First-principles data

1. iridium(111) carrying a quarter monolayer of oxygen in fcc hollows, (2×2), band of the symmetric Ir-O stretch of O bonded to two Ir and Ru (one mode per cell) at the reacting site after the step RuCp2 → Ru(C5H5)* + C5H5*, slab model with a cell area of 1.0 nm²: rev-vdW-DF2 (remark: such values missed their lab check in r2SCAN+rVV10; the product may have lower forms) harmonic vibrational wavenumber ν̃ 428 cm-1
2. interstitial Ir atom in low-density a-SiO2, mean over the most stable site of each cell: DD-PBE0 on r2SCAN geometries (remark: not checked against measurements; the glass is a bond-switching model) charge-state transition level (+/2+) referenced to the VBM 4.32 eV, charge-state transition level (0/+) referenced to the VBM 5.15 eV, charge-state transition level (-/0) referenced to the VBM 7.97 eV
3. aqueous Si-O scission with OH⁻ as the etching species (Si(OH)F2-OSiH3 cluster for SiO2), 1 explicit waters beyond the reactants, c(etchant) = 1 mol/L, associative: ωB97M-V/SMD//B3LYP-D4 (remark: this method missed its lab check; the change with temperature is unreliable; with so few waters the barrier may be far off) ΔG‡(80 °C, largest rise from reactants or any earlier minimum) 65.6 kJ mol⁻¹, log10 of the per-bond transition state theory rate in s⁻¹ at 80 °C in 1 M etchant 3.2
4. amorphous In-Ga oxide (In:Ga = 2:1), O atom (bonded to 3 In and 1 Ga; 3.51 Å from the defect) at interstitial H (charge +1; as a hydroxyl; nearest metals In at 2.5 Å, In at 2.5 Å, In at 2.6 Å, In at 2.9 Å and Ga at 3.0 Å): HSE06 on r2SCAN geometries (remark: such values missed their lab check; a learned potential made the glass) ¹⁷O C_Q 3.65 MHz